Computed values

WRu<sub>2</sub>Zn in #225, (110) surface plane, 8.6 Å film
functional: BLYP
calculated band gap: 0.00 eV

Pd<sub>2</sub>Co<sub>2</sub>Ni<sub>2</sub>Si<sub>3</sub> in #38
functional: PBEsol+DMFT
calculated band gap: 0.00 eV